Relaxed structures from a DFT study of atomic H adsorbed on Al/Ir-terminated IrAl(110) precovered with 7.8 H per nm²

They can include metastable forms and reference structures, such as a clean host or a free molecule. Learned potentials proposed many of the starting structures, and made any amorphous part.

A slab (Al32H9Ir32), relaxed in rev-vdW-DF2 with the first 32 atoms held:
73
Lattice="10.4141 0 0 -3.4714 9.8185 0 0 0 20" pbc="T T F"
Ir 0.868 1.227 6
Al 3.471 1.227 6
Ir 6.075 1.227 6
Al 8.678 1.227 6
Al 0 3.682 6
Ir 2.603 3.682 6
Al 5.207 3.682 6
Ir 7.81 3.682 6
Ir -0.868 6.136 6
Al 1.736 6.136 6
Ir 4.339 6.136 6
Al 6.943 6.136 6
Al -1.736 8.591 6
Ir 0.868 8.591 6
Al 3.471 8.591 6
Ir 6.075 8.591 6
Al 0 0 8.126
Ir 2.603 0 8.126
Al 5.207 0 8.126
Ir 7.81 0 8.126
Ir -0.868 2.455 8.126
Al 1.736 2.455 8.126
Ir 4.339 2.455 8.126
Al 6.943 2.455 8.126
Al -1.736 4.909 8.126
Ir 0.868 4.909 8.126
Al 3.471 4.909 8.126
Ir 6.075 4.909 8.126
Ir -2.603 7.364 8.126
Al 0 7.364 8.126
Ir 2.603 7.364 8.126
Al 5.207 7.364 8.126
Ir 0.864 1.23 10.198
Ir 6.074 1.228 10.227
Ir 2.601 3.681 10.197
Ir 7.812 3.681 10.228
Ir -0.869 6.137 10.227
Ir 4.314 6.154 10.226
Ir 6.074 8.594 10.197
Al 3.475 1.225 10.275
Al 8.67 1.235 10.272
Al -0.01 3.687 10.272
Al 5.217 3.68 10.274
Al 1.726 6.143 10.281
Al 6.948 6.128 10.274
Al -1.733 8.589 10.275
Ir 0.872 8.588 10.255
Al 3.462 8.598 10.281
Ir 7.813 0.013 12.338
Ir 4.35 2.45 12.339
Ir 9.543 2.457 12.337
Ir 0.857 4.902 12.338
Ir 6.092 4.897 12.331
Ir -2.596 7.355 12.339
Ir -0.855 9.809 12.337
Al 0.008 0.002 12.433
Al 1.736 2.446 12.433
Al 3.472 4.866 12.409
Ir 2.614 7.357 12.402
Al 5.248 7.377 12.409
Al 5.218 0.041 12.498
Al -0.035 7.34 12.498
Al 6.949 2.459 12.561
Al 8.676 4.901 12.561
H 3.449 6.766 13.675
H 1.815 7.92 13.709
H 5.554 5.277 13.823
H 2.148 0.322 13.862
H -0.42 2.138 13.868
H 3.877 2.788 13.861
H 1.267 4.579 13.879
H 7.343 7.688 13.861
H 4.784 9.552 13.879

A slab (Al32H9Ir32), relaxed in rev-vdW-DF2 with the first 32 atoms held:
73
Lattice="10.4141 0 0 -3.4714 9.8185 0 0 0 20" pbc="T T F"
Ir 0.868 1.227 6
Al 3.471 1.227 6
Ir 6.075 1.227 6
Al 8.678 1.227 6
Al 0 3.682 6
Ir 2.603 3.682 6
Al 5.207 3.682 6
Ir 7.81 3.682 6
Ir -0.868 6.136 6
Al 1.736 6.136 6
Ir 4.339 6.136 6
Al 6.943 6.136 6
Al -1.736 8.591 6
Ir 0.868 8.591 6
Al 3.471 8.591 6
Ir 6.075 8.591 6
Al 0 0 8.126
Ir 2.603 0 8.126
Al 5.207 0 8.126
Ir 7.81 0 8.126
Ir -0.868 2.455 8.126
Al 1.736 2.455 8.126
Ir 4.339 2.455 8.126
Al 6.943 2.455 8.126
Al -1.736 4.909 8.126
Ir 0.868 4.909 8.126
Al 3.471 4.909 8.126
Ir 6.075 4.909 8.126
Ir -2.603 7.364 8.126
Al 0 7.364 8.126
Ir 2.603 7.364 8.126
Al 5.207 7.364 8.126
Ir 0.865 1.227 10.197
Ir 6.077 1.226 10.228
Ir 2.579 3.699 10.227
Ir 7.81 3.682 10.227
Ir 4.339 6.139 10.196
Ir 0.867 8.592 10.227
Ir 6.072 8.593 10.198
Al 3.482 1.225 10.274
Al 8.669 1.232 10.271
Al -0.009 3.689 10.28
Al 5.213 3.673 10.274
Ir -0.864 6.134 10.255
Al 1.726 6.143 10.28
Al 6.946 6.134 10.275
Al -1.732 8.589 10.275
Al 3.463 8.599 10.271
Ir 7.808 0.002 12.337
Ir 4.358 2.442 12.33
Ir 9.537 2.448 12.338
Ir 6.083 4.9 12.338
Ir -2.59 7.354 12.336
Ir 2.607 7.375 12.338
Ir -0.856 9.814 12.338
Al 1.738 2.41 12.409
Ir 0.879 4.902 12.401
Al 3.513 4.922 12.409
Al 5.216 7.365 12.433
Al 6.944 9.81 12.433
Al 8.644 4.885 12.497
Al 0.011 7.404 12.497
Al 5.215 0.004 12.56
Al 6.942 2.446 12.56
H 1.713 4.309 13.673
H 0.082 5.469 13.706
H 3.816 2.825 13.822
H 2.142 0.334 13.86
H -0.468 2.128 13.88
H 5.606 5.233 13.86
H 3.044 7.097 13.88
H 7.354 7.686 13.861
H 4.787 9.502 13.868

A slab (Al32H9Ir32), relaxed in rev-vdW-DF2 with the first 32 atoms held:
73
Lattice="10.4141 0 0 -3.4714 9.8185 0 0 0 20" pbc="T T F"
Ir 0.868 1.227 6
Al 3.471 1.227 6
Ir 6.075 1.227 6
Al 8.678 1.227 6
Al 0 3.682 6
Ir 2.603 3.682 6
Al 5.207 3.682 6
Ir 7.81 3.682 6
Ir -0.868 6.136 6
Al 1.736 6.136 6
Ir 4.339 6.136 6
Al 6.943 6.136 6
Al -1.736 8.591 6
Ir 0.868 8.591 6
Al 3.471 8.591 6
Ir 6.075 8.591 6
Al 0 0 8.126
Ir 2.603 0 8.126
Al 5.207 0 8.126
Ir 7.81 0 8.126
Ir -0.868 2.455 8.126
Al 1.736 2.455 8.126
Ir 4.339 2.455 8.126
Al 6.943 2.455 8.126
Al -1.736 4.909 8.126
Ir 0.868 4.909 8.126
Al 3.471 4.909 8.126
Ir 6.075 4.909 8.126
Ir -2.603 7.364 8.126
Al 0 7.364 8.126
Ir 2.603 7.364 8.126
Al 5.207 7.364 8.126
Ir 0.861 1.232 10.206
Ir 6.084 1.23 10.249
Ir 2.597 3.684 10.199
Ir 7.811 3.672 10.249
Ir -0.869 6.131 10.233
Ir 4.335 6.142 10.199
Ir 0.873 8.594 10.233
Ir 6.068 8.596 10.206
Al 3.478 1.22 10.272
Al 8.676 1.229 10.276
Al -0.015 3.686 10.274
Al 5.201 3.686 10.271
Al 1.724 6.145 10.278
Al 6.952 6.132 10.272
Al -1.719 8.58 10.272
Al 3.463 8.604 10.273
Ir 4.326 2.452 12.34
Ir 0.852 4.911 12.34
Ir 6.072 4.923 12.34
Ir -2.587 7.349 12.336
Ir 2.597 7.378 12.34
Ir -0.848 9.808 12.336
Ir -0.858 2.458 12.398
Al 1.748 2.453 12.427
Al 3.463 4.915 12.428
Al 5.213 7.353 12.427
Al -3.42 9.782 12.38
Ir 4.339 9.808 12.398
Al 6.86 2.513 12.461
Al 5.196 0.004 12.566
Al 8.671 4.918 12.566
Al 0.001 7.363 12.557
H 8.293 1.5 13.33
H -0.148 2.207 13.844
H 4.814 9.222 13.843
H 2.138 0.331 13.855
H 3.862 2.762 13.869
H 1.335 4.6 13.865
H 5.626 5.257 13.87
H 3.051 7.027 13.865
H 7.344 7.693 13.854

A slab (Al32H9Ir32), relaxed in rev-vdW-DF2 with the first 32 atoms held:
73
Lattice="10.4141 0 0 -3.4714 9.8185 0 0 0 20" pbc="T T F"
Ir 0.868 1.227 6
Al 3.471 1.227 6
Ir 6.075 1.227 6
Al 8.678 1.227 6
Al 0 3.682 6
Ir 2.603 3.682 6
Al 5.207 3.682 6
Ir 7.81 3.682 6
Ir -0.868 6.136 6
Al 1.736 6.136 6
Ir 4.339 6.136 6
Al 6.943 6.136 6
Al -1.736 8.591 6
Ir 0.868 8.591 6
Al 3.471 8.591 6
Ir 6.075 8.591 6
Al 0 0 8.126
Ir 2.603 0 8.126
Al 5.207 0 8.126
Ir 7.81 0 8.126
Ir -0.868 2.455 8.126
Al 1.736 2.455 8.126
Ir 4.339 2.455 8.126
Al 6.943 2.455 8.126
Al -1.736 4.909 8.126
Ir 0.868 4.909 8.126
Al 3.471 4.909 8.126
Ir 6.075 4.909 8.126
Ir -2.603 7.364 8.126
Al 0 7.364 8.126
Ir 2.603 7.364 8.126
Al 5.207 7.364 8.126
Ir 0.867 1.227 10.227
Ir 6.051 1.245 10.226
Ir 7.81 3.684 10.197
Ir -0.871 6.138 10.198
Ir 4.338 6.138 10.227
Ir 0.866 8.59 10.196
Ir 6.077 8.59 10.228
Al 3.462 1.234 10.28
Al 8.684 1.218 10.274
Al 0.003 3.679 10.275
Ir 2.608 3.679 10.255
Al 5.198 3.689 10.28
Al 1.739 6.134 10.275
Al 6.934 6.144 10.271
Al -1.745 8.596 10.272
Al 3.482 8.589 10.274
Ir -0.86 2.446 12.338
Ir 0.881 4.899 12.336
Ir 6.078 4.92 12.338
Ir 2.614 7.359 12.338
Ir 7.807 7.365 12.336
Ir -0.876 9.812 12.337
Ir 4.358 9.806 12.33
Ir 4.351 2.448 12.4
Al 6.985 2.468 12.409
Al -1.727 4.91 12.434
Al 0.001 7.354 12.432
Al 1.738 9.775 12.407
Al 1.702 2.43 12.498
Al 3.482 4.95 12.497
Al 5.214 7.367 12.56
Al 6.943 9.81 12.56
H 5.186 1.857 13.674
H 3.554 3.012 13.707
H 7.289 0.37 13.822
H 9.081 2.777 13.861
H 6.517 4.64 13.88
H 0.409 5.232 13.859
H -2.154 7.044 13.866
H 2.146 7.694 13.863
H -0.457 9.484 13.875
